| Formula | Space group | Case | Theory | Result | experiment |
|---|---|---|---|---|---|
| triclinic SrCuS2O6 | P-1 | - | r2SCAN | density 3.37 g/cm³; energy above competing phases 69 meV/atom; cohesive energy 4.64 eV/atom | - |
| Mn2CuGa | I4/mmm | - | r2SCAN | density 7.39 g/cm³; cohesive energy 3.44 eV/atom; states at Fermi level 0.401 per eV per atom | - |
| monoclinic Mg2CrBi | P2/m | - | r2SCAN+rVV10 | density 5.51 g/cm³; energy above competing phases 89 meV/atom; cohesive energy 2.59 eV/atom; states at Fermi level 0.20 per eV per atom | - |
| orthorhombic Rb2CrCl5·H2O | Pnma | - | r2SCAN+U | density 2.81 g/cm³; energy above competing phases -23 meV/atom | - |
| rhombohedral Mn2Cu3Ga | R-3m | - | r2SCAN | density 7.72 g/cm³; energy above competing phases -46 meV/atom; cohesive energy 3.67 eV/atom; states at Fermi level 0.10 per eV per atom | - |
| MgInSi | Cmcm | - | r2SCAN | density 4.15 g/cm³; energy above competing phases 63 meV/atom; cohesive energy 2.97 eV/atom; states at Fermi level 0.26 per eV per atom | - |
| Mg2MnH6 | Fm-3m | - | r2SCAN | density 2.67 g/cm³; energy above competing phases 31 meV/atom; cohesive energy 2.50 eV/atom; states at Fermi level 0.05 per eV per atom | - |
| monoclinic LiCrSi2O6 | C2/c | - | r2SCAN+U+rVV10 | density 3.47 g/cm³; energy above competing phases -15 meV/atom | - |
| orthorhombic Ga3Ge2 | Cmce | - | r2SCAN | density 5.74 g/cm³; energy above competing phases 67 meV/atom; cohesive energy 3.19 eV/atom; states at Fermi level 0.13 per eV per atom | - |
| orthorhombic La2V5Sb3 | Amm2 | - | r2SCAN+rVV10 | density 6.50 g/cm³; energy above competing phases 133 meV/atom; cohesive energy 4.75 eV/atom; states at Fermi level 0.51 per eV per atom | - |
| rhombohedral Bi2CoAlO6 | R3 | - | r2SCAN+rVV10 | density 9.14 g/cm³; cohesive energy 4.90 eV/atom | - |
| SrFeAsO | P21/m | - | r2SCAN | density 5.51 g/cm³; energy above competing phases -11 meV/atom; cohesive energy 4.60 eV/atom | - |
| tetragonal ZrAsF | P4/nmm | - | r2SCAN+rVV10 | density 5.22 g/cm³; energy above competing phases 286 meV/atom; cohesive energy 5.43 eV/atom; states at Fermi level 0.05 per eV per atom | - |
| rhombohedral Zr5B4 | R-3m | - | r2SCAN | density 6.26 g/cm³; energy above competing phases 22 meV/atom; cohesive energy 6.60 eV/atom; states at Fermi level 0.42 per eV per atom | - |
| orthorhombic BiAuSc2O6 | Imm2 | - | r2SCAN+rVV10 | density 7.90 g/cm³; energy above competing phases 25 meV/atom; cohesive energy 5.52 eV/atom | - |
| rhombohedral CuAl3O6 | R32 | - | r2SCAN | density 4.58 g/cm³; energy above competing phases 28 meV/atom; cohesive energy 5.78 eV/atom | - |
| TaCoAs2 | Pnma | - | r2SCAN+rVV10 | density 10.54 g/cm³; cohesive energy 4.96 eV/atom; states at Fermi level 0.498 per eV per atom | - |
| monoclinic Ge2TaSe4 | C2/m | - | r2SCAN+rVV10 | density 6.67 g/cm³; energy above competing phases 29 meV/atom; cohesive energy 4.41 eV/atom; states at Fermi level 0.24 per eV per atom | - |
| Ti2PN | Pbam | - | r2SCAN+rVV10 | density 4.63 g/cm³; energy above competing phases 149 meV/atom; cohesive energy 6.07 eV/atom; states at Fermi level 0.51 per eV per atom | - |
| Cr2Si | P-3m1 | - | r2SCAN | density 6.10 g/cm³; energy above competing phases 86 meV/atom; cohesive energy 3.99 eV/atom; states at Fermi level 0.47 per eV per atom | - |
| monoclinic SrCaMoO5 | P2_1 | - | r2SCAN | density 4.51 g/cm³; energy above competing phases 95 meV/atom; cohesive energy 5.75 eV/atom | - |
| Au2SbO3 | P21/c | - | r2SCAN+rVV10 | density 11.74 g/cm³; energy above competing phases 51 meV/atom; cohesive energy 4.01 eV/atom; states at Fermi level 0.14 per eV per atom | - |
| trigonal SnIrTeSe6 | P-3m1 | - | r2SCAN+rVV10 | density 6.79 g/cm³; energy above competing phases 84 meV/atom; cohesive energy 3.53 eV/atom; states at Fermi level 0.29 per eV per atom | - |
| monoclinic SnTeS4 | P2/c | - | r2SCAN | density 4.08 g/cm³; energy above competing phases 65 meV/atom; cohesive energy 3.07 eV/atom | - |
| rutile-type osmium dioxide | - | - | r2SCAN | density 11.59 g/cm³; cohesive energy 5.65 eV/atom; states at Fermi level 0.352 per eV per atom | density 11.38 g/cm³ (rutile, directly measured density), cohesive energy 5.47 eV per atom (heats of formation) |
| monoclinic YAl3Se6 | P2/m | - | r2SCAN+rVV10 | density 3.94 g/cm³; energy above competing phases 184 meV/atom; cohesive energy 4.29 eV/atom | - |
| rhombohedral Ca3TiO5 | R-3m | - | r2SCAN | density 3.36 g/cm³; energy above competing phases 46 meV/atom; cohesive energy 6.10 eV/atom | - |
| triclinic B5AsN4 | P1 | spin-restricted | r2SCAN+rVV10 | density 3.04 g/cm³; cohesive energy 6.44 eV/atom; states at Fermi level 0.015 per eV per atom | - |
| cubic Fe21Al2B6 | Fm-3m | - | r2SCAN | density 7.05 g/cm³; energy above competing phases 44 meV/atom; cohesive energy 5.07 eV/atom; states at Fermi level 0.60 per eV per atom | - |
| tetragonal V2Fe2C | P4/nmm | - | r2SCAN | density 6.81 g/cm³; energy above competing phases 93 meV/atom; cohesive energy 5.53 eV/atom; states at Fermi level 0.52 per eV per atom | - |
| La3Co2C3 | P21/c | - | r2SCAN | density 6.44 g/cm³; energy above competing phases 14 meV/atom; cohesive energy 5.75 eV/atom; states at Fermi level 0.46 per eV per atom | - |
| tetragonal LuV2Zn4 | I4/mmm | - | r2SCAN | density 8.25 g/cm³; cohesive energy 3.06 eV/atom; states at Fermi level 0.375 per eV per atom | - |